Ga2Al4N5As (space group Cm), O substituting for N (site 2 of 5), 1 in 10; MACE-MPA-0 (machine-learned potential); energy of substitution: -2.7 eV
Ga3Al3Sb2PAs3 (space group Cm), (010) surface, 6.1 Å film; HSE06 hybrid DFT; theoretical band gap E_g: 0.9 eV
cubic MnFeNiGa(110) slab (space group F-43m), film 4.0 angstroms in thickness; GGA-PBEsol; work function φ: 4.4 eV
hexagonal ordered Hf0.5Zr0.5B2 (space group P6/mmm); GGA-PBEsol; atomic volume: 10 A^3/atom